{"compound": "Ag2HgSiSeS3", "space_group": "Cm", "method": "r2SCAN", "remark": "signs depend on the cell's orientation", "electrons' part of the Pockels coefficient (r11) [pm/V]": -3.19, "electrons' part of the Pockels coefficient (r42) [pm/V]": 1.34, "electrons' part of the Pockels coefficient (r13) [pm/V]": -1.80, "electrons' part of the Pockels coefficient (r23) [pm/V]": 1.26, "electrons' part of the Pockels coefficient (r51) [pm/V]": -2.05, "electrons' part of the Pockels coefficient (r31) [pm/V]": -2.48}
{"compound": "Sc2P3N7", "space_group": "P-42_1m", "method": "r2SCAN", "remark": "signs depend on the cell's orientation", "electrons' part of the Pockels coefficient (r63) [pm/V]": 0.12, "electrons' part of the Pockels coefficient (r41) [pm/V]": 0.12}
{"compound": "Ag3NbSe2S2", "space_group": "Cmm2", "method": "r2SCAN and r2SCAN+rVV10", "remark": "signs depend on the cell's orientation", "electrons' part of the Pockels coefficient (r33) [pm/V]": 0.92, "electrons' part of the Pockels coefficient (r51) [pm/V]": -0.69, "electrons' part of the Pockels coefficient (r23) [pm/V]": 0.46, "electrons' part of the Pockels coefficient (r13) [pm/V]": -0.69, "electrons' part of the Pockels coefficient (r42) [pm/V]": 0.47}
{"compound": "FeAsP", "space_group": "Pmn2_1", "method": "r2SCAN", "remark": "signs depend on the cell's orientation", "electrons' part of the Pockels coefficient (r23) [pm/V]": -0.39, "electrons' part of the Pockels coefficient (r33) [pm/V]": -0.23, "electrons' part of the Pockels coefficient (r13) [pm/V]": -0.40, "electrons' part of the Pockels coefficient (r42) [pm/V]": -0.36, "electrons' part of the Pockels coefficient (r51) [pm/V]": -0.34}
{"compound": "TaNbO5", "space_group": "Cc", "method": "r2SCAN", "remark": "signs depend on the cell's orientation", "electrons' part of the Pockels coefficient (r11) [pm/V]": -2.29, "electrons' part of the Pockels coefficient (r33) [pm/V]": 0.90, "electrons' part of the Pockels coefficient (r42) [pm/V]": 0.38, "electrons' part of the Pockels coefficient (r62) [pm/V]": -0.41, "electrons' part of the Pockels coefficient (r23) [pm/V]": 0.31, "electrons' part of the Pockels coefficient (r51) [pm/V]": 0.45}
{"compound": "Bi12SiO20", "space_group": "I23", "method": "r2SCAN", "remark": "signs depend on the cell's orientation", "electrons' part of the Pockels coefficient (r41) [pm/V]": -0.18}
{"compound": "chalcopyrite AgGaSe2", "space_group": "I-42d", "method": "r2SCAN and r2SCAN+rVV10", "remark": "signs depend on the cell's orientation", "electrons' part of the Pockels coefficient (r41) [pm/V]": -2.94, "electrons' part of the Pockels coefficient (r63) [pm/V]": -2.88}
{"compound": "LuYO2(O2)", "space_group": "Cm", "method": "r2SCAN", "remark": "signs depend on the cell's orientation", "electrons' part of the Pockels coefficient (r33) [pm/V]": -0.16, "electrons' part of the Pockels coefficient (r11) [pm/V]": 0.20, "electrons' part of the Pockels coefficient (r13) [pm/V]": -0.15, "electrons' part of the Pockels coefficient (r53) [pm/V]": 0.06, "electrons' part of the Pockels coefficient (r42) [pm/V]": -0.02, "electrons' part of the Pockels coefficient (r21) [pm/V]": -0.02}
{"compound": "BeS", "space_group": "P6_3mc", "method": "r2SCAN", "remark": "signs depend on the cell's orientation", "electrons' part of the Pockels coefficient (r33) [pm/V]": -0.54, "electrons' part of the Pockels coefficient (r13) [pm/V]": 0.24, "electrons' part of the Pockels coefficient (r51) [pm/V]": 0.24}
{"compound": "WMo3S8", "space_group": "P-6m2", "method": "r2SCAN and r2SCAN+rVV10", "remark": "signs depend on the cell's orientation", "electrons' part of the Pockels coefficient (r22) [pm/V]": 0.10}
{"compound": "RbAu(IO3)4", "space_group": "C2", "method": "r2SCAN", "remark": "signs depend on the cell's orientation", "electrons' part of the Pockels coefficient (r43) [pm/V]": -2.14, "electrons' part of the Pockels coefficient (r61) [pm/V]": -2.02, "electrons' part of the Pockels coefficient (r22) [pm/V]": -1.73, "electrons' part of the Pockels coefficient (r32) [pm/V]": -1.58, "electrons' part of the Pockels coefficient (r12) [pm/V]": -1.60, "electrons' part of the Pockels coefficient (r41) [pm/V]": 0.64}
{"compound": "AgZn2BO4", "space_group": "I-42m", "method": "r2SCAN", "remark": "signs depend on the cell's orientation", "electrons' part of the Pockels coefficient (r63) [pm/V]": -1.38, "electrons' part of the Pockels coefficient (r41) [pm/V]": -1.45}
{"compound": "kesterite Ag2ZnGeS4", "space_group": "I-4", "method": "r2SCAN", "remark": "signs depend on the cell's orientation", "electrons' part of the Pockels coefficient (r41) [pm/V]": -1.98, "electrons' part of the Pockels coefficient (r63) [pm/V]": -1.89, "electrons' part of the Pockels coefficient (r51) [pm/V]": -0.07, "electrons' part of the Pockels coefficient (r13) [pm/V]": -0.07}
{"compound": "CaGa2As2O7", "space_group": "R32", "method": "r2SCAN", "remark": "signs depend on the cell's orientation", "electrons' part of the Pockels coefficient (r11) [pm/V]": -0.87, "electrons' part of the Pockels coefficient (r41) [pm/V]": 0.00}
{"compound": "MgBeO2", "space_group": "Pna2_1", "method": "r2SCAN", "remark": "signs depend on the cell's orientation", "electrons' part of the Pockels coefficient (r33) [pm/V]": 0.46, "electrons' part of the Pockels coefficient (r51) [pm/V]": -0.22, "electrons' part of the Pockels coefficient (r13) [pm/V]": -0.22, "electrons' part of the Pockels coefficient (r23) [pm/V]": -0.07, "electrons' part of the Pockels coefficient (r42) [pm/V]": -0.07}
{"compound": "GaSb3(PO4)6", "space_group": "R3", "method": "r2SCAN", "remark": "signs depend on the cell's orientation", "electrons' part of the Pockels coefficient (r33) [pm/V]": 0.06, "electrons' part of the Pockels coefficient (r22) [pm/V]": 0.01, "electrons' part of the Pockels coefficient (r51) [pm/V]": 0.03, "electrons' part of the Pockels coefficient (r11) [pm/V]": -0.03, "electrons' part of the Pockels coefficient (r13) [pm/V]": 0.03, "electrons' part of the Pockels coefficient (r41) [pm/V]": 0.00}
{"compound": "Sr3Ga3Ge2SbO14", "space_group": "P321", "method": "r2SCAN", "remark": "signs depend on the cell's orientation", "electrons' part of the Pockels coefficient (r11) [pm/V]": 0.46, "electrons' part of the Pockels coefficient (r41) [pm/V]": 0.00}
{"compound": "CaInGaF6", "space_group": "P312", "method": "r2SCAN", "remark": "signs depend on the cell's orientation", "electrons' part of the Pockels coefficient (r41) [pm/V]": 0.00, "electrons' part of the Pockels coefficient (r22) [pm/V]": -0.15}
{"compound": "Sr5CaAl2O8F2", "space_group": "Fmm2", "method": "r2SCAN", "remark": "signs depend on the cell's orientation", "electrons' part of the Pockels coefficient (r42) [pm/V]": 0.03, "electrons' part of the Pockels coefficient (r23) [pm/V]": 0.03, "electrons' part of the Pockels coefficient (r51) [pm/V]": 0.00, "electrons' part of the Pockels coefficient (r33) [pm/V]": -0.05, "electrons' part of the Pockels coefficient (r13) [pm/V]": 0.00}
{"compound": "C2H2O4Pb", "space_group": "P212121", "method": "r2SCAN and r2SCAN+rVV10", "remark": "signs depend on the cell's orientation", "electrons' part of the Pockels coefficient (r63) [pm/V]": -0.05, "electrons' part of the Pockels coefficient (r52) [pm/V]": -0.05, "electrons' part of the Pockels coefficient (r41) [pm/V]": -0.05}
{"compound": "AlPS4", "space_group": "I-4", "method": "r2SCAN", "remark": "signs depend on the cell's orientation", "electrons' part of the Pockels coefficient (r41) [pm/V]": 2.29, "electrons' part of the Pockels coefficient (r63) [pm/V]": 2.36, "electrons' part of the Pockels coefficient (r51) [pm/V]": 0.45, "electrons' part of the Pockels coefficient (r13) [pm/V]": 0.46}
{"compound": "CuMg2GaSe4", "space_group": "I-42m", "method": "r2SCAN", "remark": "signs depend on the cell's orientation", "electrons' part of the Pockels coefficient (r63) [pm/V]": 0.45, "electrons' part of the Pockels coefficient (r41) [pm/V]": 0.49}
{"compound": "SrAg2GeSeS3", "space_group": "P1", "method": "r2SCAN", "remark": "signs depend on the cell's orientation", "electrons' part of the Pockels coefficient (r43) [pm/V]": 0.87, "electrons' part of the Pockels coefficient (r11) [pm/V]": -1.12, "electrons' part of the Pockels coefficient (r53) [pm/V]": 0.42, "electrons' part of the Pockels coefficient (r22) [pm/V]": -0.66, "electrons' part of the Pockels coefficient (r21) [pm/V]": 0.47, "electrons' part of the Pockels coefficient (r62) [pm/V]": 0.41}
{"compound": "cubic AlSb", "method": "r2SCAN and r2SCAN+rVV10", "remark": "signs depend on the cell's orientation", "electrons' part of the Pockels coefficient (r41) [pm/V]": -2.45}
{"compound": "Ag2Cu2TiS4", "space_group": "I-42m", "method": "r2SCAN", "remark": "signs depend on the cell's orientation", "electrons' part of the Pockels coefficient (r63) [pm/V]": -3.01, "electrons' part of the Pockels coefficient (r41) [pm/V]": -3.18}
{"compound": "AgCu2TaSe4", "space_group": "P-42m", "method": "r2SCAN and r2SCAN+rVV10", "remark": "signs depend on the cell's orientation", "electrons' part of the Pockels coefficient (r41) [pm/V]": 0.64, "electrons' part of the Pockels coefficient (r63) [pm/V]": 0.58}
{"compound": "Sn3GeO5", "space_group": "P2_1", "method": "r2SCAN", "remark": "signs depend on the cell's orientation", "electrons' part of the Pockels coefficient (r63) [pm/V]": -0.34, "electrons' part of the Pockels coefficient (r61) [pm/V]": -0.09, "electrons' part of the Pockels coefficient (r41) [pm/V]": -0.34, "electrons' part of the Pockels coefficient (r43) [pm/V]": 0.04, "electrons' part of the Pockels coefficient (r22) [pm/V]": 0.16, "electrons' part of the Pockels coefficient (r52) [pm/V]": -0.34}
{"compound": "Y2In2SeS3", "space_group": "P3m1", "method": "r2SCAN and r2SCAN+rVV10", "remark": "signs depend on the cell's orientation", "electrons' part of the Pockels coefficient (r33) [pm/V]": -0.80, "electrons' part of the Pockels coefficient (r22) [pm/V]": -0.29, "electrons' part of the Pockels coefficient (r13) [pm/V]": -0.09, "electrons' part of the Pockels coefficient (r51) [pm/V]": -0.08}
{"compound": "low kalsilite (KAlSiO4)", "method": "r2SCAN", "remark": "signs depend on the cell's orientation", "electrons' part of the Pockels coefficient (r33) [pm/V]": -0.25, "electrons' part of the Pockels coefficient (r41) [pm/V]": 0.00, "electrons' part of the Pockels coefficient (r13) [pm/V]": 0.15, "electrons' part of the Pockels coefficient (r51) [pm/V]": 0.15}
{"compound": "β-NaCaAlF6", "method": "r2SCAN", "remark": "signs depend on the cell's orientation", "electrons' part of the Pockels coefficient (r11) [pm/V]": -0.28, "electrons' part of the Pockels coefficient (r41) [pm/V]": 0.00}
{"compound": "GaIrS", "space_group": "Pmn2_1", "method": "r2SCAN", "remark": "signs depend on the cell's orientation", "electrons' part of the Pockels coefficient (r33) [pm/V]": 3.41, "electrons' part of the Pockels coefficient (r51) [pm/V]": 0.65, "electrons' part of the Pockels coefficient (r13) [pm/V]": 0.79, "electrons' part of the Pockels coefficient (r23) [pm/V]": -0.74, "electrons' part of the Pockels coefficient (r42) [pm/V]": -0.64}
{"compound": "W2MoSe2S4", "space_group": "P-6m2", "method": "r2SCAN and r2SCAN+rVV10", "remark": "signs depend on the cell's orientation", "electrons' part of the Pockels coefficient (r22) [pm/V]": 0.43}